Formula	Space group	Case	Theory	Remark	Result
InGaZnO4	P2/m	P on O's site, Ga and Zn ordered in rows, charge +2, spin 1/2, on the O site with 2 Ga and 2 Zn at a mean 2.03 Å, about C1 symmetry, nucleus: Zn with 3 O at 1.83 to 1.99 Å and 1 P at 2.30 Å, 2.3 Å from the atom with the most spin	PBEsol on HSE06 geometries	this charge is never the stable one	⁶⁷Zn electric quadrupole coupling e²qQ/h -42.3 MHz; ∫(ρ↑ − ρ↓) dV over the atom's Voronoi cell 0.114 electrons
RuAl(110) (clean surface)	-	Cl atom (bonded to Al and 2 Ru of the surface; one of 2 alike) of reacted WCl6 (split into Cl4W (on Al and Ru) and 2 × Cl (on Al and Ru)), at a coverage of 1.00/nm²	RPBE ΔSCF on r2SCAN+rVV10 geometries	not checked against measurements; other products may be lower	Cl 2p3/2 BE shift (after adding the work function of the surface without adsorbates, reference: Cl attached to W in WCl$_{6}$ vapor) -2.16 eV